isolated neutral Al–Co atom pair, lowest electronic state found, classical scattering by the repulsive part of the potential, by centre-of-mass energy by scalar-relativistic r2SCAN (remark: not checked against measurements) -> MTCS at 100 eV 2.81 Å², MTCS at 300 eV 1.69 Å², MTCS at 1000 eV 0.811 Å², MTCS at 3000 eV 0.371 Å²
an isolated pair of neutral I and Ta atoms, lowest electronic state found, classical scattering by the repulsive part of the potential, by centre-of-mass energy by scalar-relativistic CCSD(T) (remark: not checked against measurements; less sure, as one determinant describes the pair poorly) -> MTCS at 100 eV 5.87 Å², MTCS at 300 eV 3.74 Å², MTCS at 1000 eV 2.11 Å²
isolated neutral Zr–Xe atom pair, lowest electronic state found, classical scattering by the repulsive part of the potential, by centre-of-mass energy by scalar-relativistic PBE0 (remark: not checked against measurements) -> MTCS at 100 eV 5.96 Å², MTCS at 300 eV 3.63 Å², MTCS at 1000 eV 1.93 Å², MTCS at 3000 eV 1.03 Å²
isolated neutral Li–F atom pair, lowest electronic state found, classical scattering by the repulsive part of the potential, by centre-of-mass energy by scalar-relativistic MP2 (remark: not checked against measurements; less sure, as one determinant describes the pair poorly) -> MTCS at 1000 eV 0.135 Å², MTCS at 3000 eV 0.0403 Å²
isolated neutral Nb–Ba atom pair, lowest electronic state found, classical scattering by the repulsive part of the potential, by centre-of-mass energy by scalar-relativistic PBE0 (remark: not checked against measurements) -> MTCS at 100 eV 5.62 Å², MTCS at 300 eV 3.58 Å², MTCS at 1000 eV 1.95 Å², MTCS at 3000 eV 1.05 Å²
an isolated pair of neutral K and Ga atoms, lowest electronic state found, classical scattering by the repulsive part of the potential, by centre-of-mass energy by scalar-relativistic PBE0 (remark: not checked against measurements) -> MTCS at 100 eV 3.67 Å², MTCS at 300 eV 2.08 Å², MTCS at 1000 eV 1.05 Å², MTCS at 3000 eV 0.517 Å²
isolated neutral I–Os atom pair, lowest electronic state found, classical scattering by the repulsive part of the potential, by centre-of-mass energy by scalar-relativistic ωB97M-V (remark: not checked against measurements) -> MTCS at 100 eV 5.79 Å², MTCS at 300 eV 3.80 Å², MTCS at 1000 eV 2.19 Å², MTCS at 3000 eV 1.23 Å²
an isolated pair of neutral Mn and Ir atoms, lowest electronic state found, classical scattering by the repulsive part of the potential, by centre-of-mass energy by scalar-relativistic r2SCAN (remark: not checked against measurements) -> MTCS at 100 eV 4.00 Å², MTCS at 300 eV 2.66 Å², MTCS at 1000 eV 1.56 Å², MTCS at 3000 eV 0.865 Å²
an isolated pair of neutral Ar and Rh atoms, lowest electronic state found, classical scattering by the repulsive part of the potential, by centre-of-mass energy by scalar-relativistic PBE0 (remark: not checked against measurements) -> MTCS at 100 eV 3.84 Å², MTCS at 300 eV 2.38 Å², MTCS at 1000 eV 1.29 Å², MTCS at 3000 eV 0.628 Å²
isolated neutral Ti–Zr atom pair, lowest electronic state found, classical scattering by the repulsive part of the potential, by centre-of-mass energy by scalar-relativistic ωB97M-V (remark: not checked against measurements) -> MTCS at 100 eV 3.87 Å², MTCS at 300 eV 2.43 Å², MTCS at 1000 eV 1.31 Å², MTCS at 3000 eV 0.647 Å²
isolated neutral Sr–Cs atom pair, lowest electronic state found, classical scattering by the repulsive part of the potential, by centre-of-mass energy by scalar-relativistic ωB97M-V (remark: not checked against measurements) -> MTCS at 100 eV 6.23 Å², MTCS at 300 eV 3.67 Å², MTCS at 1000 eV 1.91 Å², MTCS at 3000 eV 1.01 Å²
isolated neutral Mg–Pd atom pair, lowest electronic state found, classical scattering by the repulsive part of the potential, by centre-of-mass energy by scalar-relativistic LDA (remark: not checked against measurements) -> MTCS at 100 eV 3.52 Å², MTCS at 300 eV 2.12 Å², MTCS at 1000 eV 1.05 Å², MTCS at 3000 eV 0.501 Å²